Calculated properties

compound, space group, case, method, remark, overall ΔE per removed atom [eV]
bulk crystalline HfF4, C2/c, etch reaction HfF4(s) + 2 HCOOH(g) → HfF2(HCOO)2(g) + 2 HF(g), rev-vdW-DF2//r²SCAN+rVV10, only r2SCAN+rVV10 has a lab check's verdict, 2.42
amorphous HfF4, -, "reaction Hf* + 4 F* + 3 HCl(g) → Hf vacancy + HfFCl3(g) + 3 HF(g) at a top Hf atom (originally bonded to 6 F), cell area 1.39 nm²", r²SCAN+rVV10, this method missed its lab check on which materials etch; one site of one small amorphous model, 3.56
bulk crystalline In2O3, Ia-3, etch reaction 1/2 In2O3(s) + 3 HCl(g) + CO(g) → InCl3(CO)(g) + 1.5 H2O(g), r²SCAN+rVV10, the last uptake includes an O atom's return to its site, -0.47
bulk crystalline AlF3, R-3c, etch reaction AlF3(s) + N2H4(g) → AlF3(N2H4)(g), rev-vdW-DF2//r²SCAN+rVV10, only r2SCAN+rVV10 has a lab check's verdict, 1.11
"chlorinated monoclinic HfO2(-111), with 9.2 Cl per nm²", -, "reaction Hf* + 4 Cl* + 2 NMe3(g) → Hf vacancy + HfCl4(NMe3)2(g) at a top Hf atom (originally bonded to 4 O and 3 Cl), 1.31 nm² cell", r²SCAN+rVV10, not checked against measurements; includes the strain of a crowded layer; may include a rearrangement of the surface, -0.40
clean (100) surface of MgO, -, "reaction Mg* + 2 Htfac(g) → Mg vacancy holding 2 H + Mg(tfac)2(g) (tfac = trifluoroacetylacetonate) at a top Mg atom (originally bonded to 5 O), cell area 1.41 nm²", r²SCAN+rVV10, this method missed its lab check on which materials etch, -0.21
MgCl2 surface with (10-14) orientation, -, "reaction Mg* + 2 Cl* + 2 pyridine(g) → Mg vacancy + MgCl2(py)2(g) (py = pyridine) at a top Mg atom (originally bonded to 5 Cl), cell area 1.56 nm²", ωB97M-V//r²SCAN+rVV10, not checked against measurements, 0.71
NiCl2 surface with (10-14) orientation, -, "reaction Ni* + 2 Cl* + CF3COOH(g) → Ni vacancy + NiCl(CF3COO)(g) + HCl(g) at a top Ni atom (originally bonded to 5 Cl), cell area 1.44 nm²", rev-vdW-DF2//r²SCAN+rVV10, r2SCAN+rVV10 missed its lab check on which materials etch, 3.20
am-Al2O3 with 7.2 F per nm² of surface, -, "reaction Al* + 3 F* + C2H6(g) → Al vacancy + AlF2(C2H5)(g) + HF(g) at a top Al atom (originally bonded to 2 O and 2 F), cell area 1.11 nm²", ωB97M-V//r²SCAN+rVV10, "r2SCAN+rVV10 missed its lab check on which materials etch; one patch of a glass that a learned potential made; the surface is metastable, as it has a lower form", 4.95
bulk crystalline Cr2O3, R-3c, etch reaction 1/2 Cr2O3(s) + 3 Hhfac(g) → Cr(hfac)3(g) + 1.5 H2O(g), RPBE//r²SCAN+rVV10, only r2SCAN+rVV10 has a lab check's verdict, -0.80
MgF2 surface with (110) orientation, -, "reaction Mg* + 2 F* + HBr(g) → Mg vacancy + MgFBr(g) + HF(g) at a top Mg atom (originally bonded to 5 F), cell area 1.58 nm²", HSE06-D3(BJ)//r²SCAN+rVV10, r2SCAN+rVV10 missed its lab check on which materials etch, 5.57
"(010) surface of fluorinated β-Ga2O3, 11.6 F atoms/nm²", -, "reaction Ga* + 3 F* + 3 CH3SH(g) → Ga vacancy + Ga(SCH3)3(g) + 3 HF(g) at a top Ga atom (originally bonded to 3 F and 2 O), cell area 1.37 nm²", HSE06-D3(BJ)//r²SCAN+rVV10, "r2SCAN+rVV10 missed its lab check on which materials etch; the surface is metastable, as it has a lower form", 3.65